DFT results

Q: What does PET-OMat-S (machine-learned potential) give for a neutral Pd vacancy in TiPdNiGa [F-43m] (32-atom cell, from the pure elements)?
A: The formation energy is 1.09 eV.

Task: estimate the r2SCAN+D3(BJ)-ATM result for neutral V_S (site 2 of 4) in Pt3TiS8 [P-3m1] (48-atom cell, from the pure elements).
Answer: formation energy 2.18 eV

Q: What does HSE12s give for Pt4Sc5Mg [P4/mmm]?
A: The calculated band gap is 0.00 eV.

Q: What does optB88-vdW give for Pt5Te [C2/m] (remark: doubtful: it includes the strain energy of another functional's geometry)?
A: The formation energy is 0.09 eV per atom.

Q: What does r2SCAN+D3(BJ) give for Te_I in rhombohedral SbI3 [R-3] (1 in 24)?
A: The net spin moment of the cell is 0.998 μB and the largest spin moment on one atom is 0.426 μB.

Q: What does r²SCAN give for AuAgCu2 [Pmmm]?
A: The volume is 14.5 Å³ per atom.

Q: What does r2SCAN+D3(BJ) give for a neutral As vacancy (site 3 of 8) in In5Al3As8 [Cm] (32-atom cell, from the pure elements) (remark: doubtful: it includes the strain energy of another functional's geometry)?
A: The formation energy is 2.61 eV.

Q: What does BEEF-vdW give for Au_Cu in GaCuMn [P6_3/mmc] (1 in 12) (remark: doubtful: it includes the strain energy of another functional's geometry)?
A: The substitution energy is 0.22 eV.